Calculated properties

ωB97M-V//ωB97X-D3(BJ) run on gaseous WCp(NO)⁺, doublet, cation of: (cyclopentadienyl)(nitrosyl)tungsten (remark: spin-contaminated) finished: electronic energy of the sextet relative to the doublet = 0.33 eV, relative electronic energy of the quartet state (doublet = 0) = 0.48 eV